First-principles data

Calculations on gaseous ScI2(OH) (name: hydroxodiiodoscandium) with B2GP-PLYP-D3(BJ)//ωB97X-D3(BJ) (remark: not checked against measurements; probably a little low, as the bonds to iodine come out too short) yield an electron affinity (vertical) of 1.17 eV and an anion VDE of 1.59 eV.
With r2SCAN-D4//ωB97X-D3(BJ), we obtain for gaseous IrOI (name: iodooxoiridium) (remark: not checked against measurements; a ground state's spin is unsure; probably a little low, as the bonds to iodine come out too short) an electron affinity (vertical) of 2.39 eV and an anion VDE of 2.61 eV.
With ωB97M-V//ωB97X-D3(BJ), we obtain for gaseous GeI3 (name: triiodogermyl radical) (remark: not checked against measurements; probably a little low, as the bonds to iodine come out too short) an electron affinity (vertical) of 3.00 eV and an anion VDE of 4.08 eV.
With ωB97M-V//ωB97X-D3(BJ), we obtain for gaseous AlF2Br (name: bromodifluoroaluminium) (remark: not checked against measurements) an electron affinity (vertical) of 0.16 eV, an electron affinity (adiabatic) of 1.07 eV and an anion VDE of 2.28 eV.